Calculated properties

compound & symmetry & theory & wavelength of the dip in reflectivity [nm] & reflectance at the dip [%] \\
\hline
LaAu$_{2}$AlSn & #129 & r2SCAN & 660 & 48 \\